compound & space group & method & remark & excess enthalpy over a mechanical mixture of Pbcn SnO$_2$ and Pbcn SiO$_2$ [meV per atom] \\
\hline
ordered Sn$_{0.5}$Si$_{0.5}$O$_2$ & Pnc2 & PBE+D3 & doubtful: it includes the strain energy of another functional's geometry & 109.2 \\